First-principles data

HSE12+SOC predicts that a ZrPtPdIn(110) slab (F-43m) (4.6 Å film) has a DOS within ~0.2 eV of EF of 0.506 states/eV per atom.
GGA-PBEsol gives a ScS(10-10) slab (P63/mmc) (6.1 Å film) a workfunction of 3.72 eV.